Simulation summary

compound	symmetry	system	method	remark	result
hydrogenated a-SiCN containing 39 atom % H (Si36N22C28H54 supercell)	-	reaction Si-H + NH3 → Si-NH2 + H2 of one molecule with one Si-H bond, one typical site, r(Si–H) = 1.49 Å, CN of attacked Si = 1 H + 3 C, CN of leaving H = 1 Si	transition-state theory on r2SCAN+rVV10	not checked against measurements; the glass is a bond-switching model; may be several orders of magnitude too high; no tunnelling or back reaction	log₁₀ k (k in s⁻¹, from the reactant complex, 25 °C) -14.8; log10 of the number of reactions per bond per second at 25 °C when equilibrated with the gas at 1 bar -21.6
a free-standing (112) film of 8 cation layers cut from tetragonal (P42/nmc) Hf0.5Zr0.5O2	-	indexed on a 3.6 × 3.6 × 5.2 Å cell, Hf and Zr in alternate planes, at +1.5% biaxial strain, bare	r2SCAN+rVV10	not checked against measurements; it may have no barrier to the lower form; only metastable	cation Bader charge averaged over cation layer 1 on both sides (layer 1 = outermost) 2.58 e; cation Bader charge averaged over cation layer 2 on both sides (layer 1 = outermost) 2.64 e; cation Bader charge averaged over cation layer 3 on both sides (layer 1 = outermost) 2.68 e; cation Bader charge averaged over cation layer 4 on both sides (layer 1 = outermost) 2.67 e
α-Al2O3	#167	fluorine atom occupying an oxygen lattice site, defect charge -1, off-center F resembling an interstitial next to a vacancy, scattering by free carriers excluded, 1e20 defects per cm³, mean over crystal directions	HSE06 (partly with r2SCAN force constants) + T-matrix and Boltzmann transport	the same calculation in r2SCAN missed its lab check on dopants that give free carriers; the defect's scattering is probably a little low	LTC at 300 K with the defect modelled solely by changes in interatomic force constants 25.1 W/m·K
c-Si	-	complex of iron in an interstitial position and hydrogen in an interstitial position, spin magnetic moments of 2 and 3 μB in charge states +1 and 0, respectively, metastable in charge state +1	DD-r2SCAN	such values missed their lab check	lattice relaxation energy in charge state +1, starting from the relaxed structure of charge state 0 0.08 eV; SHR in charge state +1, from the geometry of charge state 0 3.4; effective phonon energy at charge +1, +1/0 configuration coordinate 23 meV; lattice relaxation energy in charge state 0, starting from the relaxed structure of charge state +1 0.08 eV; SHR in charge state 0, from the geometry of charge state +1 3.5; effective phonon energy at charge 0, +1/0 configuration coordinate 24 meV